* silicon–hydrogen bond cleavage by the OH⁻ ion in water for silicon modeled as a SiH(SiH3)2-H cluster, 6 extra explicit H2O, [etchant] = 1 M, associative pathway: ωB97M-V/SMD//B3LYP-D4 (remark: this method missed its lab check) maximum Gibbs energy rise from the reactants or any minimum to a later transition state at 25 °C 69.2 kJ mol⁻¹, log10(k_Eyring/s⁻¹) per bond at 25 °C with 1 mol/L etchant 0.7, log k2 (Eyring, per bond, k2 in M⁻¹ s⁻¹, 25 °C, infinite dilution) 0.7
* amorphous In-Zn oxide (In:Zn = 1:3), Zn atom (bonded to 4 O at 1.95 to 2.14 Å), defect-free, quenched sample 1: HSE06 on r2SCAN geometries (remark: such values missed their lab check; a learned potential made the glass) ⁶⁷Zn C_Q 21.3 MHz
* oxygen vacancy in an O-rich Mo(110)/m-HfO2(010)/Mo(110) stack (5.6 additional O per nm²), in m-HfO2, 9.4 Å from the outermost atomic plane of the electrode at interface 1, coordinated by 4 Hf, 9.4×10¹³ cm⁻²: LAK (remark: one site in one model) charge state at the electrode Fermi level 0.00 e, number of electrons the electrode gains from the defect, from Bader analysis 0.00
* AlN (wurtzite), Ca content 25% and Zr content 25% of cation sites, cell relaxed to zero stress, single Al24Ca12Zr12N48 SQS, all units switched together via the layered hexagonal phase: HSE06 on r2SCAN+rVV10 geometries (remark: not checked against measurements) polarization switching barrier 108.4 meV per formula unit
* electron-impact fragmentation of Mo(O)H2 gas into a rearranged MoH2⁺ cation and the atomic anion O⁻: r2SCAN-D4//ωB97X-D3(BJ) (remark: not checked against measurements) thermochemical threshold Eth(0 K) 12.28 eV
* SiO2 (nitrided) on SiC (4H polytype, polar planes), C atom (bonded to 1 C at 1.69 Å and 3 Si at 1.91 to 1.96 Å; bonded to the added C; 6.3 Å into the 4H-SiC from the interface at the Si face (0001) of 4H-SiC) at C on Si's site (charge 0; 5.8 Å into the 4H-SiC from the interface at the Si face (0001) of 4H-SiC) in a stack: HSE06 (remark: one small model of the interface) ground-state IAO charge of C -0.78 e
* gaseous HfF4(NCMe)⁻, doublet, anion of: (acetonitrile)tetrafluorohafnium: ωB97X-D3(BJ) Hirshfeld charge q(Hf) 0.76 e, least positive Hirshfeld partial charge among the fluorine atoms -0.35 e, most positive F net atomic charge by Hirshfeld partitioning -0.33 e, Hirshfeld charge on the acetonitrile ligand -0.39 e, Hirshfeld spin population ρ_spin(Hf) 0.09, lowest Hirshfeld spin population (Nα − Nβ) on one F atom 0.00
* HF2⁻-induced Si–O bond scission in Si(CH3)3–OH (low-k OSG cluster model) in aqueous solution, with 3 extra water molecules treated explicitly, 1 mol L⁻¹ etchant, direct pathway involving no adduct: LC-ωPBE-D3(BJ)/SMD//B3LYP-D4 (remark: this method missed its lab check; the change with temperature is unreliable) log10(k_Eyring/s⁻¹) per bond at 80 °C with 1 mol/L etchant -0.7
* HfZrO4 (space group Pc), F on O's site next to F on O's site, an ordered alloy, in its lowest form at each charge: DD-r2SCAN (remark: not checked against measurements) defect relaxation volume in charge state -2 at EF = E_VBM 5.6 Å3, trace of the relaxation volume tensor for q = -2, EF at the CBM 1.3 Å3, gradient of formation energy against tensile biaxial strain, (001) plane, charge -2, p-type limit (EF at VBM) 31 meV/%, slope of defect formation energy vs. tensile strain, uniaxial stress along [100], charge -2, Fermi level at the valence band edge 86 meV/%
* TaCr2 (space group Fd-3m): r2SCAN + Boltzmann transport with electron-phonon scattering (remark: this method missed its lab check) phonon-limited electrical resistivity at 295 K 36.4 μΩ-cm, λ_mfp at 295 K, from ρλ/ρe-ph 2.83 nm
* reaction Al(C2H5)(EtCp)* → Al(C2H5)* + (EtCp)* on Al/Co-terminated CoAl(110): rev-vdW-DF2 (remark: this method missed its lab check; the program warned about an electronic state; the saddle has no imaginary mode on a rigid slab) intrinsic activation energy of the surface step, from the adsorbed reactant 0.52 eV
* clean TiN (100) facet, reaction IiPr → C9H15N2* + H* (by C-H scission, with the H going to the surface's N; IiPr = 1,3-diisopropylimidazol-2-ylidene), simulation cell cross-section 1.16 nm²: optB88-vdW//r2SCAN+rVV10 (remark: not checked against measurements) reaction energy to the adsorbed products, relative to the separated reactants -0.85 eV
* α-quartz SiO2 (space group P3221), As on O's site, net spin 1 μB at charge 0 and 0 μB at charge -1: HSE06 (remark: a lower state was found; such values missed their lab check) full width at half maximum of the emission band at 0 K for electron capture at charge 0 0.60 eV, FWHM at 0 K of the luminescence from hole capture by a centre of charge -1 0.61 eV
* Au (space group Fm-3m), Ru on Au's site next to a vacancy of Au, in the lowest form on its migration path: PBEsol solute local moment 0.0 μB, defect-induced change in total magnetic moment 0.0 μB
* single copper atom on the clean, distorted (100) face of cubic TaN, no chemical reaction with the support: RPBE (remark: the same calculation in r2SCAN+rVV10 missed its lab check; a soft, vacancy-free slab, unlike the real crystal) binding energy relative to the free atom (positive = bound) 1.72 eV
* Si-terminated HfSi(210) (lattice constants b < c < a) with adsorbed SiCl3I: optB88-vdW//rev-vdW-DF2 (remark: the same calculation in rev-vdW-DF2 missed its lab check; an adsorbate has partly split) adsorption energy ΔE_ads (exothermic negative) -2.25 eV, formation energy relative to HCl(g), SiH4(g), HI(g) and H2(g) -5.34 eV
* 4H-SiC:Ga (P63mc, [Ga] = 3.0×10²¹ cm⁻³, 6.25% of C sites), r2SCAN cell dimensions of the dopant-free crystal, periodic neutral dopants, h site 4-fold coordinated by Si, local point group 3m, spin-orbit effects excluded: HSE06 on r2SCAN geometries (remark: not checked against measurements; another form is close in energy, and other methods may prefer it; the conduction band edge is ill-defined) energy shift of the lowest minority-spin split CBM level relative to the undoped host -0.379 eV, spectral weight, lowest split CBM level (minority spin) 15 %, shift of the second-lowest minority-spin CBM-derived level upon doping 0.009 eV, CBM spectral weight in the second lowest of its split levels (minority spin) 33 %, shift on doping of the third-lowest level into which the conduction band edge splits (minority spin) 0.261 eV, spectral weight of the third-lowest level into which the conduction band edge splits (minority spin) 21 %
* stack of MoSe2, MoSe2 and WSe2 (bottom to top) in AbA CaC BcB stacking, registry given bottom first, anions in caps, strained to a shared lattice constant a: HSE06 on r2SCAN+rVV10 geometries (remark: not checked against measurements) computed bandgap energy 1.63 eV
* a-In–Ga–Zn–O with cation ratio In:Ga:Zn = 2:1:2, O atom (bonded to 1 In, 1 Ga and 2 Zn; 2.85 Å from the defect) at an O vacancy holding one H (charge +1; as H on metal; the missing O was bonded to 1 In, 1 Ga and 1 Zn; nearest metals Ga at 1.6 Å, Zn at 2.0 Å, In at 2.4 Å, Zn at 3.5 Å and Zn at 3.7 Å): HSE06 on r2SCAN geometries (remark: such values missed their lab check; a learned potential made the glass) C_Q(¹⁷O) -3.18 MHz
* gaseous SiF4(thf)⁻, doublet, in loosely held pieces, anion of: tetrafluoro(tetrahydrofuran)silicon: ωB97X-D3(BJ) (remark: the ion is at best metastable) Hirshfeld charge q(Si) 0.23 e, least positive Hirshfeld partial charge among the fluorine atoms -0.31 e, most positive F net atomic charge by Hirshfeld partitioning -0.26 e, Hirshfeld spin population ρ_spin(Si) 0.71, lowest Hirshfeld spin population (Nα − Nβ) on one F atom 0.03, max. Hirshfeld spin on any one F atom 0.11
* gas-phase reaction GaMe2Cl + HF → GaMeFCl + CH4: CCSD(T)//PBE0-D3(BJ) (remark: not checked against measurements; the barrier from the reactants' complex may be much higher) enthalpy of activation at 298 K (one step, relative to separated reactants) 44.5 kJ mol⁻¹
* cleavage of hydrogen from surface-bound CH3, with CH2 and H both staying adsorbed, on Al3Ti(110) terminated by aluminum: rev-vdW-DF2 (remark: not checked against measurements) surface reaction energy ΔE, each adsorbate in its own cell 0.15 eV
* gaseous Rh(CH2CHCH2)(CO)2: ωB97M-V//PBE0-D3(BJ) spin multiplicity of the ground state 1
* rutile tin dioxide (space group #136), magnesium substitutional on tin, charge 0, spin 1, about C2v symmetry, nucleus: O with 2 Sn at 2.03 Å and 1 Mg at 2.07 Å, 2.89 Å from the atom with the most spin, mean of 2 alike: r2SCAN on HSE06 geometries ¹⁷O CQ 4.83 MHz, site spin magnetisation (Voronoi-cell integration) 0.073 electrons